Compound; Symmetry; Functional; Remark; Relative energy vs. the P21 polymorph [meV per atom]
YAgSSe; R-3m; DFT (LDA); doubtful: it includes the strain energy of another functional's geometry; 40.02